Calculations on a T-phase (P42/nmc) ZrO₂ (112) film with 8 layers of metal ions and vacuum on both sides (indexed on a 3.6 × 3.6 × 5.2 Å cell, with 3 × (O replaced by NH) on each face per 37 Å² cell) with r2SCAN+rVV10 (remark: not checked against measurements) yield a percent change in the distance between cation planes 1 and 2 with respect to the bulk (counting inward from each surface and averaging the two) of -14.4 %, a percent change in the distance between cation planes 2 and 3 with respect to the bulk (counting inward from each surface and averaging the two) of 4.7 %, a percent change in the distance between cation planes 3 and 4 with respect to the bulk (counting inward from each surface and averaging the two) of 0.7 % and a percent change in the distance between cation planes 4 and 5 with respect to the bulk (counting inward from each surface and averaging the two) of -0.8 %.
Calculations on the ligand transfer F* + SiBr4 → Br* + SiFBr3, which hands Br to a top Ga atom (originally bonded to 3 F and 2 O) on fluorinated β-Ga2O3(010), with 11.6 F per nm² (1.37 nm² cell) with HSE06-D3(BJ)//r2SCAN+rVV10 (remark: r2SCAN+rVV10 missed its lab check on barriers; the saddle covers only part of the step; the surface is metastable, as it has a lower form) yield an intrinsic barrier from the adsorbed state of 0.71 eV, an ETS − E_separated reactants of -0.24 eV, a transition-state energy relative to the adsorbed products of 1.46 eV and an overall barrier including desorption (largest rise from any state to a later one) of 0.71 eV.
Calculations on the Mgᵢ defect in cubic AlAs (charge +2, no free-carrier scattering, 1e20 defects/cm³) with HSE06 (partly with r2SCAN force constants) + T-matrix and Boltzmann transport (remark: the same calculation in r2SCAN missed its lab check on dopants that give free carriers; the defect's scattering is probably a little low) yield a ⟨τph-def⁻¹⟩ at 0.5 THz (IFC perturbation only) of 0.0047 ns⁻¹, a ⟨τph-def⁻¹⟩ at 1 THz (IFC perturbation only) of 0.10 ns⁻¹, a ⟨τph-def⁻¹⟩ at 1.5 THz (IFC perturbation only) of 0.75 ns⁻¹, a ⟨τph-def⁻¹⟩ at 2 THz (IFC perturbation only) of 4.1 ns⁻¹, a ⟨τph-def⁻¹⟩ at 3 THz (IFC perturbation only) of 56 ns⁻¹ and a ⟨τph-def⁻¹⟩ at 4 THz (IFC perturbation only) of 100 ns⁻¹.
Calculations on the gas-phase dissociation Ga(OMe)2⁺ → Ga(OMe) + OCH3⁺ (rearranged) with ωB97M-V//ωB97X-D3(BJ) (remark: not checked against measurements) yield a dissociation energy (T = 0 K) of 1.17 eV.
With DFT (r2SCAN), we obtain for a Zn atom (bonded to 5 O; 2.77 Å from the defect) at interstitial H (charge -1; as H on metal; nearest metals Zn at 1.7 Å, Zn at 1.9 Å, In at 2.5 Å, Zn at 2.6 Å and Zn at 2.7 Å) in amorphous indium-zinc oxide (1:5 In:Zn) (remark: not checked against measurements; a learned potential made the glass; usually not the lowest form at this charge; without the cell's charged background, about 0.2 eV higher per unit of positive charge; with the core hole its sign may differ) a Zn 1s binding energy shift without final-state effects, relative to the Zn average in the defect-free film of 0.00 eV and an initial-state contribution to the Zn 1s binding energy shift, referenced to the same atom with no defect present of -0.08 eV.
Calculations on a single Mo adatom on one layer of pseudomorphic Zn on Cu(111) with r2SCAN+rVV10 (remark: this method missed its lab check on metal adatoms; functionals disagree on its spin; the added element's arrangement is assumed) yield an adsorption energy relative to the free atom (negative = bound) of -2.153 eV.
With rev-vdW-DF2, we obtain for the surface reaction HCO_ads → CH_ads + O_ads on single-crystal Mo(110) a C–O distance in the transition state, breaking bond of 1.76 Å, an absolute value of the transition-state imaginary frequency, frozen slab of 451 cm-1, a net charge on the adsorbate at the saddle point (Bader partitioning) of -1.40 e and a zero-point energy correction to the forward activation energy of -0.05 eV.
Calculations on the reaction Ru(cymene)(chd)* → Ru(cyclo[CH2CHCHCHCHCH])(cymene)* + H* on Ru(0001) precovered with 10.1 H per nm² (1.59 nm² cell, chd: 1,3-cyclohexadiene, cymene: p-cymene) with harmonic transition-state theory on rev-vdW-DF2 (remark: this method missed its lab check on clean surfaces' barriers; the search may have missed a lower arrangement of the layer; may be too fast, as any rise to the separated fragments isn't counted) yield a log10 k_fwd (s⁻¹) at 200 °C of 7.4, a log10 k_fwd (s⁻¹) at 300 °C of 8.4 and a log10 k_fwd (s⁻¹) at 400 °C of 9.1.
With PBE0-D3(BJ)/SMD//B3LYP-D4, we obtain for the aqueous cleavage of the Si-O bond of Si(OH)2-O in the ring Si(OH)2O(Si(OH)2O) (a cluster model of strained SiO2) by HF with H3O⁺ (3 further explicit waters, etchant at 1 mol/L, its parts already together, associative path) (remark: this method missed its lab check; a structure keeps a stray imaginary mode) a free energy of the second transition state (Si–O bond breaking and 3 hydrogen transfers) with respect to the isolated reactants at 25 °C of 8.1 kJ mol⁻¹.
Calculations on a substitutional Ta impurity at a lattice site 4.6 Å beneath the (100) surface of W with RPBE on rescaled rev-vdW-DF2 geometries (remark: the same calculation in rev-vdW-DF2 missed its lab check on pure metals) yield a Ta-for-W substitution energy vs. solid tantalum and tungsten of -0.26 eV.
Calculations on gaseous Se(NH2)2⁻ (doublet, anion of: diamidoselenium) with ωB97X-D3(BJ) (remark: the ion is at best metastable) yield a distance from central Se to ligand N of 2.085 Å and a nitrogen–selenium–nitrogen angle of 150 °.
With DFT (r2SCAN), we obtain for the Σ3 (55-1)/(117)[1-10] asymmetric tilt GB in B1-MgO (remark: not checked against measurements) an EGB of 2.283 J/m² and a V_exc/A of 0.61 Å.
With DFT (r2SCAN), we obtain for interstitial H in amorphous In-Zn oxide (In:Zn = 1:1) (remark: a learned potential made the glass; the activation energy is too high, to judge by measurements) an inter-sample standard deviation of the long-range activation barrier for migration from the deepest site, charge state +1 of 0.15 eV.
Calculations on the aqueous oxidation of the Ge-Ge bond of Ge(GeH3)(OH)2-GeH3 (a cluster model of germanium) by peracetic acid with HF (3 further explicit waters, etchant at 1 mol/L, its parts already together, multistep oxidation) with ωB97M-V/SMD//B3LYP-D4 (remark: this method missed its lab check) yield a reactant complex (RC) electronic energy relative to infinitely separated reactants of -55.3 kJ mol⁻¹, a ΔEel(separated reactants → intermediate adduct) of -40.5 kJ mol⁻¹ and a ΔE_elec of the product complex vs. separated reactants of -436.7 kJ mol⁻¹.
Calculations on SiMe3(NHSiMe3) adsorbed on dried amorphous SiO2, with strained, exposed Si and 1.4 free OH per nm² (coverage 0.69 per nm², intact) with RPBE-D3//r2SCAN+rVV10 (remark: the same calculation in r2SCAN+rVV10 missed its lab check; one small patch, and a learned potential made the glass; the surface is metastable, as it has a lower form) yield an adsorption energy (negative if bound) of -1.62 eV.
With RPBE//rev-vdW-DF2, we obtain for NbI₄ (Cmc2₁) (remark: not checked against measurements) a ΔEf (from solid Nb and I₂ gas) of -0.45 eV atom⁻¹.
Calculations on a Ti vacancy (in the electrode's outer plane that the polarization points towards; nearest its centre are N at 2.1 Å, N at 2.1 Å and N at 2.1 Å) in a stack of TiN(111)/orthorhombic Hf₀.₅Zr₀.₅O₂/TiN(111) stack with 5.6 additional O atoms per nm² with PBEsol on r2SCAN geometries (remark: atoms' shifts narrowly missed their lab check; one small model of the interface; the oxide has a head-to-head domain wall) yield a defect-induced N 1s core-level binding energy shift (initial-state approximation, mean of 3 atoms at 2.1 Å from the defect centre) of -0.56 eV, a defect-induced O 1s core-level binding energy shift (initial-state approximation, mean of 2 atoms at 2.3 Å from the defect centre) of -0.53 eV, an initial-state contribution to the defect-induced O 1s binding-energy shift of an atom 2.4 Å from the defect's center of -0.59 eV, a defect-induced Ti 2p core-level binding energy shift (initial-state approximation, mean of 3 atoms at 2.8 Å from the defect centre) of 0.02 eV, an initial-state contribution to the defect-induced Ti 2p binding-energy shift of an atom 2.9 Å from the defect's center of 0.13 eV and a mean defect-induced chemical shift of the titanium 2p binding energy (initial state, 4 atoms, lower-valued of 2 environments at 3.0 Å from the defect centre) of 0.09 eV.
With DFT-PBEsol, we obtain for polar orthorhombic (Pca21) ZrO2 with Y on 6.25% of the cation sites, Ga on 6.25% of the cation sites and compensating vacancies on 3.12% of the O sites (stress-free, one quasi-random Zr28Y2Ga2O62 cell) (remark: linear only in small fields) a mean static k value at fixed strain of 32.8, an εaa(0) at fixed strain, a being the long axis of 22.1, an εb at fixed strain (static) of 28.9 and a static dielectric constant parallel to the polarization axis c at constant strain of 47.5.
Calculations on interstitial hydrogen in amorphous indium gallium oxide (In:Ga = 2:1) (Fermi level at the conduction band minimum, against ½H2) with HSE06 (relaxed in HSE06) (remark: a learned potential made the glass; not checked against measurements; some of its traps are shallow in r2SCAN, and may ionise in a larger cell) yield a std. dev. of formation energy over sites, q = -1 of 0.42 eV.
Calculations on OH-covered bixbyite-type In₂O₃(111) with 3.4 nm⁻² bridge-bonded OH, after one-for-one F-for-OH exchange of 0.6 OH nm⁻² (1.78 nm² cell) with r2SCAN+rVV10 yield a mean Bader charge before modification of surface In bonded to 1 F of the added atoms of 1.97 e, a Q_Bader (mean, after modification) of surface In bonded to 1 added F of 1.99 e, a pre-modification average In–O back-bond distance (bonds that remain unbroken) at surface In sites that bind 1 added F of 2.204 Å and an average length of the unbroken In–O back bonds after surface modification, for surface In atoms with 1 added F attached of 2.196 Å.
Calculations on the reaction OMe* → O* + CH3* (ligand's decomposition on a metal; following MeOH → OMe* + H) on pristine Rh(111) surface (0.99 nm² cell) with r2SCAN+rVV10 (remark: r2SCAN+rVV10's magnetism here may be an artefact) yield a transition-state interatomic distance of the O–C bond broken in the reaction of 1.86 Å and a lower bound on the magnitude of the imaginary frequency at the transition state of 649 cm-1.
With r2SCAN-D4//PBE0-D3(BJ), we obtain for the gas-phase reaction [BEt3]2 → 2 BEt3 (remark: not checked against measurements; the dimer is a loose pair) a heat of dissociation at 298 K of 16.7 kJ mol⁻¹.
Calculations on Ce-alloyed polar Pca2₁ Hf₀.₅Zr₀.₅O₂ with Ce on 6.25% of cation sites ((111) film at +1% biaxial strain, one quasi-random Hf15Zr15Ce2O64 cell) with DFT (r2SCAN) (remark: not checked against measurements) yield an a lattice parameter of 5.307 Å, a unit-cell parameter b of 5.103 Å and a c-axis length of 5.125 Å.
Calculations on the reaction SiClF* → SiF* + Cl* on NiSi(010) with non-spin-polarized r2SCAN+rVV10//rev-vdW-DF2 in VASP (remark: the same calculation in rev-vdW-DF2 missed its lab check; these minima needn't be the lowest) yield a forward reaction barrier relative to the local minimum directly before the TS of 0.065 eV and a reverse activation barrier from the local minimum immediately after the transition state of 0.465 eV.
Calculations on an O atom (bonded to 3 Al at 1.77 to 1.83 Å; 4.8 Å into the amorphous Al2O3 from the interface at the C face (000-1) of 4H-SiC) in a stack of Al2O3 on 4H-SiC(0001) with r2SCAN ΔSCF on HSE06 geometries (remark: atoms' shifts narrowly missed their lab check; one small model of the interface) yield an O 1s BE shift (reference: mean peak position inside the amorphous Al₂O₃ film) of 0.67 eV.
Calculations on a neutral B atom on C's site in H-covered (000-1) surface of 4H-SiC (0.98 nm² cell) with r2SCAN+rVV10 yield a Bader charge of the B atom (in the top atomic layer) of -1.26 e, a Bader charge of the B atom (in the third atomic layer) of -2.56 e, a Bader charge of the B atom (in the fifth atomic layer) of -2.62 e and a Bader charge of the B atom (in the top atomic layer, without that site's H) of -2.04 e.
With r2SCAN+rVV10 with PBEsol's Born charges and ε∞, we obtain for Sr₂TiO₄ (Ruddlesden-Popper) ((001) film at +3% biaxial strain, space group Fmm2, the ideal Ruddlesden-Popper cell's axes a ≤ b, single domain at 0 K and fixed strain) (remark: this method missed its lab check; functionals give different space groups; the cell is polar, so this may be a frozen ferroelectric's response) an out-of-plane εr between E = −1 and +1 MV/cm of 16.2, an electric-field-induced polarisation normal to the film plane at 1 MV/cm of 1.35 μC/cm2 and an ESD (1 MV/cm, field normal to film) of 0.67 J/cm³.
Calculations on the Co(Mo) defect in 3R-MoS₂ with r2SCAN+rVV10 with HSE06 band edges (remark: less sure for a partly filled d or f shell; this method missed its lab check) yield a charge-state transition level (0/-) referenced to the VBM of 0.65 eV, a charge-state transition level (0/-) under the CBM of 0.78 eV, a charge-state transition level (-/2-) referenced to the VBM of 0.97 eV and a charge-state transition level (-/2-) under the CBM of 0.46 eV.
With rev-vdW-DF2, we obtain for the reaction cyclo[CH(SiI₂)CHCHCHCH]* → cyclo[CH(SiI)CHCHCHCH]* + I* on Si-terminated CoSi₂(111) (remark: not checked against measurements) an energy of reaction with all species adsorbed separately of -0.38 eV.
With transition-state theory on HSE06-D3(BJ)//r2SCAN+rVV10, we obtain for the etch step (*N)2GeF2 + HF(g) + H2O(g) → (*N)GeF3···*NH + H2O(g) (HF adding across the Ge-N back bond, with H2O as the proton's relay; once the site has reacted with 1 HF; Ge in place of the reacting Si atom; the site also has a dative bond to *NH2) on (0001)-oriented β-Si₃N₄ covered by NH₂ and NH species at respective areal densities of 6.0 and 6.0 per nm² (1.50 nm² cell) (remark: r2SCAN+rVV10 missed its lab check on barriers; a lower adsorbed state, with the proton already passed, may exist) a common logarithm of the rate coefficient in s⁻¹ for crossing the barrier from the adsorbed state at 25 °C of -1.3, a common logarithm of the rate coefficient in s⁻¹ for crossing the barrier from the adsorbed state at 250 °C of 4.0 and a common logarithm of the rate coefficient in s⁻¹ for crossing the barrier from the adsorbed state at 600 °C of 6.8.
Calculations on a Zn atom (bonded to 4 O; 3.26 Å from the defect) at interstitial H (charge -1; as H on metal; nearest metals Ga at 1.6 Å, Zn at 2.4 Å, Ga at 3.0 Å, Ga at 3.2 Å and Zn at 3.3 Å) in amorphous Ga-Zn oxide (Ga:Zn = 1:1) with DFT (r2SCAN) (remark: not checked against measurements; a learned potential made the glass; usually not the lowest form at this charge; without the cell's charged background, about 0.2 eV higher per unit of positive charge; with the core hole its sign may differ) yield a Zn 1s binding energy shift without final-state effects, relative to the Zn average in the defect-free film of -0.12 eV and an initial-state contribution to the Zn 1s binding energy shift, referenced to the same atom with no defect present of 0.19 eV.
Calculations on HfO₂ in the tetragonal P42/nmc structure with Mg replacing 3.12% of the cations, charge-balanced by vacancies on 1.56% of the O sites (clamped to the polar phase's (111) plane at -2% biaxial strain, in its own lowest orientation, one quasi-random Hf31MgO63 cell) with r2SCAN+rVV10 (remark: this method missed its lab check; the tetragonal cell is distorted, and is tetragonal only on average; linear only in small fields) yield a mean static k value at fixed strain of 40.1, an out-of-plane static permittivity at fixed strain, fourfold axis about 55° from the film normal of 48.0, a smallest principal component of the clamped static dielectric tensor of 18.3, an intermediate principal static κ at fixed strain of 41.3 and a highest principal component of the static clamped-strain permittivity of 60.9.